DFT results

scalar-relativistic r2SCAN gives an isolated pair of neutral C and Ba atoms (lowest electronic state found, positive if the Ba end is positive) a μ(R = 1 Å) of 3.27 D, a μ(R = 1.1 Å) of 4.41 D, a μ(R = 1.2 Å) of 5.27 D, a μ(R = 1.3 Å) of 5.75 D, a μ(R = 1.4 Å) of 5.90 D and a μ(R = 1.5 Å) of 6.00 D.

LDA gives the polar Pca2₁ phase of HfO2 with 12.5 cat.% Ta and N on 6.25% of anion sites (no applied stress, Hf28Ta4O60N4 quasirandom supercell (one configuration), homogeneous reversal via polar-spacer layer interchange) (remark: not checked against measurements) an energy of the switched state relative to the initial state, with the dopant sites unchanged of 42.3 meV per formula unit and a Ps = ΔP/2 along the c axis of 59.9 μC/cm².

r2SCAN+rVV10 predicts that the reaction AsH3(g) → AsH2* + H* (dissociative adsorption; AsH2 goes to the Ga atom and H to the N atom) at two bonded surface atoms (bare Ga and bare N) on unpassivated clean GaN(10-10) surface (1.32 nm² simulation cell) has a net charge of the reacting Ga atom from Bader analysis of the transition state of 1.60 e, a net charge of the reacting N atom from Bader analysis of the transition state of -1.58 e, a net charge of the reacting As atom from Bader analysis of the transition state of 0.43 e and a net charge of the reacting H atom from Bader analysis of the transition state of 0.10 e.

r2SCAN+rVV10 predicts that EtSH adsorbed on amorphous SiO2 with 4.1 OH per nm² (coverage 0.69 per nm², intact) (remark: one small patch, and a learned potential made the glass; the surface is metastable, as it has a lower form) has a slab deformation energy of 0.07 eV, a ΔE_def of the adsorbate of 0.01 eV, an interaction term of the adsorption energy, with adsorbate and surface in their deformed geometries of -0.82 eV and a non-local van der Waals contribution to the adsorption energy of -0.28 eV.

PBEsol gives the Fe_{i} defect in polar orthorhombic HfO2 (Pca2_1) (in the lowest-energy configuration along its migration path) (remark: a rival form or path lies close; not checked against measurements) an Ω_rel for q = +3 with EF at the valence-band maximum of 14.2 Å3 and a trace of the relaxation volume tensor for q = +3, EF at the CBM of 19.7 Å3.

DD-RSH-CAM gives the Mg_{i} defect in hexagonal GeO2 (remark: a lower state may be missing; the host's gap may be too wide; this method missed its lab check) a (2+/0) level relative to the valence band maximum of 5.98 eV and a (2+/0) level's depth below the conduction band minimum of 2.69 eV.

PBEsol on r2SCAN geometries gives an interstitial Rh atom in fluorinated silicate glass (SiOF) containing 7% F (charge state +2, EF at midgap, averaged over the lowest-energy site of each cell) (remark: not checked against measurements; the glass is a bond-switching model) a heat of solution relative to bulk Rh of 6.85 eV and a solution energy relative to an isolated Rh atom of 0.17 eV.

HSE06 gives N on O's site next to W on In's site in InGaZnO4 (P2/m) (with its cations ordered, in its lowest form at each charge) (remark: not checked against measurements) a lowest eigenvalue of the elastic dipole tensor in charge state +2, with the Fermi level at the VBM (positive for lattice expansion) of -5.9 eV, an elastic dipole P_mid (intermediate eigenvalue, positive for outward expansion of the crystal), charge +2, EF = VBM of -1.0 eV and a largest principal value of the elastic dipole tensor in charge state +2 with the Fermi level at the VBM (positive for lattice expansion) of 13.2 eV.

rev-vdW-DF2//r2SCAN+rVV10 predicts that a neutral In atom on Ga's site in H-covered GaN(000-1) (H on three top atoms in four, 1.05 nm² cell) (remark: r2SCAN+rVV10 missed its lab check) has a segregation energy from the sixth atomic layer to the second atomic layer, negative if favourable of -0.05 eV and an E_seg, 6th → 4th layer (negative if favorable) of -0.07 eV.

r2SCAN ΔSCF on r2SCAN+rVV10 geometries gives a surface Si atom (bonded to 3 Si, and to N of the adsorbate; 0.3 Å below the adsorbate-free surface's top heavy atom) beside intact adsorbed NMe3 on clean Si(100)-p(2×2) surface with asymmetric dimers (0.85 nm⁻² coverage) a Si 2p3/2 binding energy (referenced to the vacuum level of the adsorbate-free surface, calibrated to one measured line) of 105.03 eV, a XPS chemical shift of Si 2p3/2 from the substrate component of 0.79 eV, an initial-state Si 2p3/2 chemical shift referenced to the substrate signal of 0.69 eV and a relaxation contribution to the Si 2p3/2 chemical shift with respect to the substrate peak of 0.10 eV.

ωB97X-D3(BJ) predicts that gaseous Mo(NtBu)Me⁻ (triplet, anion of: (tert-butylimido)(methyl)molybdenum) has an internuclear separation R(Mo–N) of 1.743 Å, a Mo–C interatomic distance (central atom to ligand) of 2.190 Å and a θ(C–Mo–N) of 142 degrees.

HSE06 predicts that the Cl_{C} defect in cubic diamond (C) (remark: the host's gap may be too narrow) has a (2+/+) level relative to the valence band maximum of 1.41 eV, a (2+/+) level's depth below the conduction band minimum of 3.89 eV, a (+/0) level relative to the valence band maximum of 2.57 eV, a donor ionization energy (+/0) of 2.73 eV, an acceptor ionization energy (0/-) of 3.85 eV and a (0/-) level's depth below the conduction band minimum of 1.45 eV.

transition-state theory on rev-vdW-DF2//r2SCAN+rVV10 (no better than guessing on published processes) predicts that the initial uptake of bis(cyclopentadienyl)ruthenium after the inhibitor butylphosphonic acid (100 Pa; a full layer wherever it stays) on bare Cu(111) versus methylated amorphous SiO2 (a model of SiOCH), with 2.8 Si-CH3 and 1.4 OH per nm² (precursor supplied at 10 Pa) (remark: this method missed its lab check on sticking probabilities; first steps on ideal surfaces, not a film's selectivity; one patch of a glass that a learned potential made; the slab may have a lower form; this approach missed its lab check on selectivity; uptake on Cu(111) is rough) has a decadic logarithm of the uptake rate ratio r(Cu(111))/r(SiOCH) at 150 °C of -22.8, a decadic logarithm of the uptake rate ratio r(Cu(111))/r(SiOCH) at 250 °C of -18.4 and a decadic logarithm of the uptake rate ratio r(Cu(111))/r(SiOCH) at 350 °C of -15.3.

r2SCAN predicts that an O atom (bonded to 3 In and 1 Zn; 3.51 Å from the defect) at interstitial H (charge -1; as a hydroxyl; nearest metals In at 2.7 Å, In at 2.8 Å, In at 2.8 Å, In at 2.8 Å and In at 2.9 Å) in amorphous indium-zinc oxide (5:1 In:Zn) (remark: not checked against measurements; a learned potential made the glass; metals trap two of the electrons, and in HSE06 such forms are almost never as stable as charge +1; includes a lasting rearrangement of the glass; without the cell's charged background, about 0.2 eV higher per unit of positive charge; with the core hole its sign may differ) has an initial-state chemical shift of the O 1s binding energy from its mean in the defect-free film of -0.30 eV and an initial-state O 1s core-level shift (CLS) from the same atom's binding energy in the pristine structure of -0.27 eV.

r2SCAN+rVV10 gives the 3-cation-layer rutile (P42/mnm) SnO2(110) slab in vacuum (clean slab) (remark: not checked against measurements) an interlayer separation Δz between cation planes 1 and 2 (plane 1 at the surface, two-face average) of 3.396 Å.

B2GP-PLYP-D3(BJ)//ωB97X-D3(BJ) predicts that gaseous SiMe3(iPr) (name: isopropyltrimethylsilane) (remark: not checked against measurements) has a vertical ionization energy of 9.51 eV and an adiabatic ionization energy (AIE) of 8.44 eV.